low-density a-InGaZnO₄ (ρ = 5.53 g/cm³), 11 O atoms (those within 4 Å of the defect) at interstitial H (charge -1; as H on metal; nearest metals Ga at 1.6 Å, Zn at 1.7 Å, Ga at 3.1 Å, Ga at 3.1 Å and Ga at 3.1 Å) | r2SCAN (remark: not checked against measurements; a learned potential made the glass; usually not the lowest form at this charge; without the cell's charged background, about 0.2 eV higher per unit of positive charge) | mean initial-state O 1s core-level shift (CLS) in binding energy vs. the same atoms without the defect -0.06 eV
a-SiO₂ (4.1 OH nm⁻²) with adsorbed Mo(CO)₅ formed from Mo(CO)₆ by release of CO, reaction Mo(CO)5* + H2 → Mo(CO)4(H2)* + CO, 1.45 nm² cell | optB88-vdW//r2SCAN+rVV10 (remark: not checked against measurements; a higher saddle may lie on the way; an unconfirmed saddle; one patch of a glass that a learned potential made; the slab has a lower form) | activation barrier from the adsorbed state 1.20 eV | transition-state energy referenced to the reactants at infinite separation 1.11 eV
amorphous HfO₂ with 6.7 OH per nm², carrying the product of O-H* + MoO₂Cl₂ → O-MoO₂Cl* + HCl, H2 adsorbed, 1.19 nm² cell | ωB97M-V//r2SCAN+rVV10 (remark: not checked against measurements; one patch of a glass that a learned potential made) | adsorption energy for molecular (undissociated) adsorption, negative if favorable -0.12 eV
Ru(PhEt)(chd) adsorbed on Ru(10-15), PhEt: ethylbenzene, chd: 1,3-cyclohexadiene | detailed balance with unit sticking on RPBE//rev-vdW-DF2 (remark: the same calculation in rev-vdW-DF2 missed its lab check on binding energies; a bond is so stretched that an adsorbate may be little more than its pieces; some starts fell apart, so it may be short-lived) | log10 of the rate constant for desorption in s⁻¹ at 200 °C -7.4 | log10 of the rate constant for desorption in s⁻¹ at 300 °C -2.8 | log10 of the rate constant for desorption in s⁻¹ at 400 °C 0.4